PBE+D3 gives trigonal Te (pressurized to 1.5 GPa) a softest optical mode frequency at q = 0 (negative if unstable) of 79.76 cm⁻¹. r2SCAN meta-GGA predicts that 8H-SZn (+0.8% (0001) biaxial strain) has a unit-cell parameter a of 3.839 angstrom, a c lattice constant of 24.78 angstrom, a ρ of 4.091 g/cc, a mean nearest-neighbour distance of 2.337 angstrom, a shortest Zn nearest-neighbour distance of 2.335 angstrom and a longest center-to-vertex distance in the Zn coordination polyhedron of 2.345 angstrom. Measurements on unstrained SZn (8H, P63mc) find a = 3.82, c = 24.96 Å. Measurements on unstrained SZn (wurtzite, P63mc) find a density of 4.0859 g/cm³ (298 K, X-ray diffraction). rev-vdW-DF2 predicts that AgAlCo (I4mm) (uniaxially strained by +1.6% along [001]) has a mean Fermi speed of 4.498 10⁵ m/s, an E$_{strain}$ of 0.767 meV atom⁻¹ and a uniaxial stress (tension positive) of 1.066 GPa. r2SCAN meta-GGA predicts that BaSr2Ti3O9 (P-3m1) (+1% biaxial strain in the (0001) plane) has an out-of-plane strain ε$_⊥$ for the (0001) orientation of -0.563 %.